DFT results

## amorphous Si36N35C29 at 2.756 g/cm³
r2SCAN+rVV10 results
remark: a learned potential made the glass; this method failed its lab check; its conductivities tend to be low
thermal conductivity (Allen-Feldman, 300 K): 1.32 W/(m K)
thermal diffusivity at 300 K: 0.656 mm²/s

## Ge3Te4Se3 glass
r2SCAN+rVV10 results
remark: a learned potential made the glass; this method failed its lab check; its conductivities tend to be low
thermal conductivity (Allen-Feldman, 300 K): 0.128 W/(m K)
thermal diffusivity at 300 K: 0.106 mm²/s

## amorphous Ta50Ti29Al21 oxide
r2SCAN+rVV10 results
remark: a learned potential made the glass; this method failed its lab check; its conductivities tend to be low
thermal conductivity (Allen-Feldman, 300 K): 0.769 W/(m K)
thermal diffusivity at 300 K: 0.333 mm²/s

## Si–P–O glass (26.2 at.% Si, 6.1 at.% P and 67.7 at.% O)
r2SCAN+rVV10 results
remark: a learned potential made the glass; this method failed its lab check; its conductivities tend to be low
thermal conductivity (Allen-Feldman, 300 K): 0.849 W/(m K)
thermal diffusivity at 300 K: 0.505 mm²/s

## GeSeS glass (atomic ratio Ge:Se:S = 23:46:31)
r2SCAN+rVV10 results
remark: a learned potential made the glass; this method failed its lab check; its conductivities tend to be low
thermal conductivity (Allen-Feldman, 300 K): 0.138 W/(m K)
thermal diffusivity at 300 K: 0.108 mm²/s

## amorphous Ge25Ga22Te53
r2SCAN+rVV10 results
remark: a learned potential made the glass; this method failed its lab check; its conductivities tend to be low
thermal conductivity (Allen-Feldman, 300 K): 0.164 W/(m K)
thermal diffusivity at 300 K: 0.128 mm²/s

## Si–La–B–O glass (23 at.% Si, 10.6 at.% La, 1.8 at.% B and 64.6 at.% O)
r2SCAN+rVV10 results
remark: a learned potential made the glass; this method failed its lab check; its conductivities tend to be low
thermal conductivity (Allen-Feldman, 300 K): 0.624 W/(m K)
thermal diffusivity at 300 K: 0.327 mm²/s

## Al–Ti–O glass (19.8 at.% Al, 16.8 at.% Ti and 63.4 at.% O)
r2SCAN+rVV10 results
remark: a learned potential made the glass; this method failed its lab check; its conductivities tend to be low
thermal conductivity (Allen-Feldman, 300 K): 1.34 W/(m K)
thermal diffusivity at 300 K: 0.521 mm²/s

## SiTeSe glass (atomic ratio Si:Te:Se = 34:29:37)
r2SCAN+rVV10 results
remark: a learned potential made the glass; this method failed its lab check; its conductivities tend to be low
thermal conductivity (Allen-Feldman, 300 K): 0.141 W/(m K)
thermal diffusivity at 300 K: 0.126 mm²/s

## Si–Zr–O–N glass (31.9 at.% Si, 3.5 at.% Zr, 51.6 at.% O and 12.9 at.% N)
r2SCAN+rVV10 results
remark: a learned potential made the glass; this method failed its lab check; its conductivities tend to be low
thermal conductivity (Allen-Feldman, 300 K): 0.880 W/(m K)
thermal diffusivity at 300 K: 0.483 mm²/s

## GaGeTeSe glass (atomic ratio Ga:Ge:Te:Se = 11:31:10:48)
r2SCAN+rVV10 results
remark: a learned potential made the glass; this method failed its lab check; its conductivities tend to be low
thermal conductivity (Allen-Feldman, 300 K): 0.178 W/(m K)
thermal diffusivity at 300 K: 0.128 mm²/s

## amorphous Ge45As6Se49
r2SCAN+rVV10 results
remark: a learned potential made the glass; this method failed its lab check; its conductivities tend to be low
thermal conductivity (Allen-Feldman, 300 K): 0.191 W/(m K)
thermal diffusivity at 300 K: 0.131 mm²/s

## SbSe glass (atomic ratio Sb:Se = 32:68)
r2SCAN+rVV10 results
remark: a learned potential made the glass; this method failed its lab check; its conductivities tend to be low
thermal conductivity (Allen-Feldman, 300 K): 0.163 W/(m K)
thermal diffusivity at 300 K: 0.123 mm²/s

## In–Si–O glass (33 at.% In, 5.8 at.% Si and 61.2 at.% O)
r2SCAN+rVV10 results
remark: a learned potential made the glass; this method failed its lab check; its conductivities tend to be low
thermal conductivity (Allen-Feldman, 300 K): 0.712 W/(m K)
thermal diffusivity at 300 K: 0.298 mm²/s

## Ti–Nb–La–O glass (16.3 at.% Ti, 10.4 at.% Nb, 5.9 at.% La and 67.4 at.% O)
r2SCAN+rVV10 results
remark: a learned potential made the glass; this method failed its lab check; its conductivities tend to be low
thermal conductivity (Allen-Feldman, 300 K): 0.889 W/(m K)
thermal diffusivity at 300 K: 0.376 mm²/s

## amorphous Nb36Ti36Ta28 oxide
r2SCAN+rVV10 results
remark: a learned potential made the glass; this method failed its lab check; its conductivities tend to be low
thermal conductivity (Allen-Feldman, 300 K): 0.800 W/(m K)
thermal diffusivity at 300 K: 0.356 mm²/s

## Si–Al–O–N glass (26.4 at.% Si, 13 at.% Al, 37.6 at.% O and 23.1 at.% N)
r2SCAN+rVV10 results
remark: a learned potential made the glass; this method failed its lab check; its conductivities tend to be low
thermal conductivity (Allen-Feldman, 300 K): 1.20 W/(m K)
thermal diffusivity at 300 K: 0.582 mm²/s

## Si–Ba–Pb–Te–O glass (15.2 at.% Si, 11.2 at.% Ba, 8.8 at.% Pb, 4.8 at.% Te and 60 at.% O)
r2SCAN+rVV10 results
remark: a learned potential made the glass; this method failed its lab check; its conductivities tend to be low
thermal conductivity (Allen-Feldman, 300 K): 0.372 W/(m K)
thermal diffusivity at 300 K: 0.210 mm²/s

## SnGeSiTe glass (atomic ratio Sn:Ge:Si:Te = 14:23:6:57)
r2SCAN+rVV10 results
remark: a learned potential made the glass; this method failed its lab check; its conductivities tend to be low
thermal conductivity (Allen-Feldman, 300 K): 0.148 W/(m K)
thermal diffusivity at 300 K: 0.121 mm²/s

## GeSe glass (atomic ratio Ge:Se = 19:81)
r2SCAN+rVV10 results
remark: a learned potential made the glass; this method failed its lab check; its conductivities tend to be low
thermal conductivity (Allen-Feldman, 300 K): 0.129 W/(m K)
thermal diffusivity at 300 K: 0.102 mm²/s

## Ta–W–O glass (19.8 at.% Ta, 7.7 at.% W and 72.5 at.% O)
r2SCAN+rVV10 results
remark: a learned potential made the glass; this method failed its lab check; its conductivities tend to be low
thermal conductivity (Allen-Feldman, 300 K): 0.571 W/(m K)
thermal diffusivity at 300 K: 0.285 mm²/s

## SiC:H glass (19 at.% Si, 42 at.% C and 39 at.% H, density 1.984 g/cm³)
r2SCAN+rVV10 results
remark: a learned potential made the glass; this method failed its lab check; its conductivities tend to be low
thermal conductivity (Allen-Feldman, 300 K): 0.671 W/(m K)
thermal diffusivity at 300 K: 0.368 mm²/s

## SiCN:H glass (10 at.% Si, 63 at.% C, 7 at.% N and 20 at.% H, density 2.733 g/cm³)
r2SCAN+rVV10 results
remark: a learned potential made the glass; the glass is under strong stress; this method failed its lab check; its conductivities tend to be low
thermal conductivity (Allen-Feldman, 300 K): 1.44 W/(m K)
thermal diffusivity at 300 K: 0.701 mm²/s

## Al–Y–O glass (25.6 at.% Al, 14.4 at.% Y and 60 at.% O)
r2SCAN+rVV10 results
remark: a learned potential made the glass; this method failed its lab check; its conductivities tend to be low
thermal conductivity (Allen-Feldman, 300 K): 1.03 W/(m K)
thermal diffusivity at 300 K: 0.435 mm²/s